When Li₇Sn₂ [Cmmm] (geometry optimized at the r²SCAN level, axis convention c < a < b) is calculated with r2SCAN + Boltzmann transport with a constant mean free path (remark: not checked against measurements), the transverse ordinary magnetoresistance Δρ/ρ0 (three-axis mean, B × mean free path = 100 T·nm) is 1.7 %, the transverse ordinary magnetoresistance Δρ/ρ0 (three-axis mean, B × mean free path = 1000 T·nm) is 55 %, the orbital Δρ/ρ (B ∥ I, three-axis average, Bℓ = 100 T nm) is 0.57 % and the orbital Δρ/ρ (B ∥ I, three-axis average, Bℓ = 1000 T nm) is 19 %.
When Ca3Cu2Al7 [R-3m] (r2SCAN structure) is calculated with r2SCAN + Boltzmann transport with a constant mean free path (remark: not checked against measurements), the transverse ordinary magnetoresistance Δρ/ρ0 (three-axis mean, B × mean free path = 100 T·nm) is 2.6 %, the transverse ordinary magnetoresistance Δρ/ρ0 (three-axis mean, B × mean free path = 1000 T·nm) is 58 %, the orbital Δρ/ρ (B ∥ I, three-axis average, Bℓ = 100 T nm) is 1.0 % and the orbital Δρ/ρ (B ∥ I, three-axis average, Bℓ = 1000 T nm) is 18 %.
When ZrAs2 [Pnma] (r2SCAN structure, axes b < a < c) is calculated with r2SCAN + Boltzmann transport with a constant mean free path (remark: not checked against measurements), the transverse ordinary magnetoresistance Δρ/ρ0 (three-axis mean, B × mean free path = 100 T·nm) is 4.4 %, the transverse ordinary magnetoresistance Δρ/ρ0 (three-axis mean, B × mean free path = 1000 T·nm) is 120 %, the orbital Δρ/ρ (B ∥ I, three-axis average, Bℓ = 100 T nm) is 1.3 % and the orbital Δρ/ρ (B ∥ I, three-axis average, Bℓ = 1000 T nm) is 23 %.
When Sb₃SiZr₅ [P6₃/mcm] (cell and coordinates from the r²SCAN meta-GGA) is calculated with r2SCAN + Boltzmann transport with a constant mean free path (remark: not checked against measurements), the transverse ordinary magnetoresistance Δρ/ρ0 (three-axis mean, B × mean free path = 100 T·nm) is 4.7 %, the transverse ordinary magnetoresistance Δρ/ρ0 (three-axis mean, B × mean free path = 1000 T·nm) is 88 %, the orbital Δρ/ρ (B ∥ I, three-axis average, Bℓ = 100 T nm) is 2.5 % and the orbital Δρ/ρ (B ∥ I, three-axis average, Bℓ = 1000 T nm) is 36 %.
When B₂Nb₃Ru₅ [P4/mbm] (cell and coordinates from the r²SCAN meta-GGA) is calculated with r2SCAN+SOC + Boltzmann transport with a constant mean free path (remark: not checked against measurements), the transverse ordinary magnetoresistance Δρ/ρ0 (three-axis mean, B × mean free path = 100 T·nm) is 2.0 %, the transverse ordinary magnetoresistance Δρ/ρ0 (three-axis mean, B × mean free path = 1000 T·nm) is 41 %, the orbital Δρ/ρ (B ∥ I, three-axis average, Bℓ = 100 T nm) is 0.25 % and the orbital Δρ/ρ (B ∥ I, three-axis average, Bℓ = 1000 T nm) is 5.2 %.
We ran HSE06 + Boltzmann transport with a constant mean free path on AsInPt₅ [P4/mmm] (cell and coordinates from the r²SCAN meta-GGA) (remark: not checked against measurements) and found that its transverse ordinary magnetoresistance Δρ/ρ0 (three-axis mean, B × mean free path = 100 T·nm) is 1.0 %, its transverse ordinary magnetoresistance Δρ/ρ0 (three-axis mean, B × mean free path = 1000 T·nm) is 42 %, its orbital Δρ/ρ (B ∥ I, three-axis average, Bℓ = 100 T nm) is 0.29 % and its orbital Δρ/ρ (B ∥ I, three-axis average, Bℓ = 1000 T nm) is 11 %.
We ran r2SCAN+SOC + Boltzmann transport with a constant mean free path on AsPtY [P6₃/mmc] (cell and coordinates from the r²SCAN meta-GGA) (remark: not checked against measurements) and found that its transverse ordinary magnetoresistance Δρ/ρ0 (three-axis mean, B × mean free path = 100 T·nm) is 0.73 %, its transverse ordinary magnetoresistance Δρ/ρ0 (three-axis mean, B × mean free path = 1000 T·nm) is 23 %, its orbital Δρ/ρ (B ∥ I, three-axis average, Bℓ = 100 T nm) is 0.22 % and its orbital Δρ/ρ (B ∥ I, three-axis average, Bℓ = 1000 T nm) is 5.8 %.
We ran HSE06 + Boltzmann transport with a constant mean free path on LaRe2Si2 [Imma] (r2SCAN structure, axes a < b < c) (remark: not checked against measurements) and found that its transverse ordinary magnetoresistance Δρ/ρ0 (three-axis mean, B × mean free path = 100 T·nm) is 1.8 %, its transverse ordinary magnetoresistance Δρ/ρ0 (three-axis mean, B × mean free path = 1000 T·nm) is 52 %, its orbital Δρ/ρ (B ∥ I, three-axis average, Bℓ = 100 T nm) is 0.86 % and its orbital Δρ/ρ (B ∥ I, three-axis average, Bℓ = 1000 T nm) is 19 %.